Within PBEsol on HSE06 geometries, a nearest-neighbor S_P–S_P pair in cubic GaP (charge +1, spin 1/2, about C2v symmetry, nucleus: P with 4 Ga at 2.35 to 2.36 Å, 9.7 Å from the atom with the most spin, mean of 4 alike) (remark: this charge is never the stable one; the isotropic part lacks core polarization; in a test radical the isotropic part was over 25% off the all-electron value) is found to have a ³¹P Fermi contact hyperfine constant of 13.8 MHz and a dipolar ³¹P hyperfine coupling T (A∥ = A_iso + 2T) of 0.27 MHz.
N on P's site next to interstitial H in zinc-blende InP in F-43m (charge 0, spin 1/2, about C3v symmetry, nucleus: P with 4 In at 2.56 to 2.57 Å, 8.77 Å from the atom with the most spin, mean of 6 alike) was studied in HSE06 hybrid DFT (remark: the isotropic part lacks core polarization), where its ³¹P Fermi contact hyperfine constant equals 5.60 MHz and its dipolar ³¹P hyperfine coupling T (A∥ = A_iso + 2T) equals 0.52 MHz.